First-principles data

## Ag1 As8 Ba4 Cu4 Li3 (I-42m, no. 121)
MS0 results
remark: doubtful: it includes the strain energy of another functional's geometry
alloy formation enthalpy from the P4/nmm parent compounds BaAgCuAs2 and BaLiCuAs2: -8.272 meV atom⁻¹